Simulation summary

Within BEEF-vdW, CuAgCoBr4 in I-4 (remark: doubtful) is found to have an electron effective mass of 4.68 m0. Ag<sub>2</sub>CdGeS<sub>2</sub>Te<sub>2</sub> in C2 was studied in DFT-LDA (remark: doubtful: the gap is so narrow that the bands may be inverted), where its electron effective mass equals 0.08 m0. LiY<sub>2</sub>O<sub>3</sub>H in Immm was studied in r2SCAN meta-GGA, where its electron effective mass equals 0.55 m0. SbP<sub>3</sub>O<sub>4</sub>F<sub>4</sub> in P1 was studied in rVV10 (remark: doubtful), where its electron effective mass equals 1.48 m0. BeZnS<sub>2</sub> in P-4m2 was studied in DFT (PBEsol), where its electron effective mass equals 0.41 m0. Within DFT (PBEsol), KNa2SbO4 in I-42m is found to have an electron effective mass of 0.45 m0. ordered Mg<sub>0.75</sub>Zn<sub>0.25</sub>Se in Cm was studied in r²SCAN+D3(BJ), where its electron effective mass equals 0.20 m0. BaRuCdH<sub>6</sub> in Cm was studied in DFT (PBEsol), where its electron effective mass equals 1.00 m0. MgAl2Se4 in P-42m was studied in DFT-LDA, where its electron effective mass equals 0.23 m0. Within r²SCAN+rVV10, Ga<sub>2</sub>S<sub>2</sub>BrI in Pmm2 (remark: doubtful) is found to have an electron effective mass of 0.44 m0. CaBi<sub>2</sub>HfO<sub>6</sub> in R3 was studied in SCAN, where its electron effective mass equals 0.79 m0. CdInPSe in R3m was studied in DFT-LDA, where its electron effective mass equals 0.04 m0. Within HSE06 hybrid DFT, In3Al2P4As in R3m is found to have an electron effective mass of 0.12 m0. MgCd<sub>3</sub>Se<sub>2</sub>Te<sub>2</sub> in Cmm2 was studied in TASK, where its electron effective mass equals 0.18 m0. FrK<sub>3</sub>Cl<sub>4</sub> in Cmmm was studied in DFT (PBEsol), where its electron effective mass equals 0.41 m0. MgAgI<sub>3</sub> in R-3 was studied in PBEsol+D3(BJ), where its electron effective mass equals 0.24 m0. Within DFT (PBEsol), SnPtO<sub>4</sub> in I4<sub>1</sub>md is found to have an electron effective mass of 0.44 m0. Mg<sub>4</sub>Zn<sub>4</sub>Se<sub>3</sub>S<sub>5</sub> in P1 was studied in r2SCAN meta-GGA, where its electron effective mass equals 0.22 m0. CdHgZn<sub>2</sub>Se<sub>4</sub> in I-4 was studied in GAM, where its electron effective mass equals 0.04 m0. Within DFT (PBEsol), Al<sub>4</sub>As<sub>4</sub>GaInP<sub>2</sub> in Cm (remark: doubtful) is found to have an electron effective mass of 0.32 m0. Within HSE03+SOC, NaLu2NbO6 in R3 (remark: doubtful) is found to have an electron effective mass of 2.75 m0. Within r2SCAN meta-GGA, CaMg<sub>3</sub>As<sub>2</sub>N<sub>6</sub> in P1 is found to have an electron effective mass of 0.30 m0. Li<sub>2</sub>CuAs in F-43m was studied in TASK (remark: doubtful), where its electron effective mass equals 0.26 m0. Within mTASK, zinc silicon nitride (ZnSiN<sub>2</sub>) in R3m is found to have an electron effective mass of 0.26 m0. Na2HgSiS3Se in Cm was studied in r²SCAN+D3(BJ)-ATM, where its electron effective mass equals 0.24 m0. Within TASK, Ga<sub>3</sub>AlP<sub>3</sub>Sb in Amm2 is found to have an electron effective mass of 0.16 m0. MgHgSn<sub>2</sub>P<sub>4</sub> in I-4 was studied in LAK, where its electron effective mass equals 0.12 m0. CsKLi<sub>2</sub>ZrSe<sub>4</sub> in P2 was studied in r²SCAN+D3(BJ)-ATM (remark: doubtful), where its electron effective mass equals 1.45 m0. Within DFT-LDA, Ba<sub>2</sub>BiI in R-3m is found to have an electron effective mass of 0.31 m0. Within DFT-LDA, TaPtAl in F-43m is found to have an electron effective mass of 0.13 m0. Cs<sub>2</sub>KRbAgAuP<sub>2</sub> in P1 was studied in DFT (PBEsol) (remark: doubtful), where its electron effective mass equals 0.32 m0. Within DFT (PBEsol), CuMg<sub>2</sub>GaS<sub>4</sub> in I-4 is found to have an electron effective mass of 0.21 m0.